{"compound": "the transition state in the aqueous oxidation of the Ge-Ge bond of GeH2(GeH3)-GeH3 (a cluster model of germanium) by H2O2", "system": "2 further explicit waters, etchant at 1 mol/L, one-step oxidation; at this point: 2 Ge-O bonds form, Ge-Ge breaks and O-O breaks", "method": "B3LYP-D4/C-PCM", "r(Ge–Ge_leaving) [Å]": 2.531, "imag. freq. (abs. value) [cm⁻¹]": 461, "germanium–oxygen separation along the forming bond [Å]": 2.343, "angle between the incoming and leaving groups at the reaction center [°]": 58}